Calculated properties

formula, symmetry, method, B0 [GPa]
Au3AgZn2, P4/mmm, MACE-MPA-0 (machine-learned potential), 106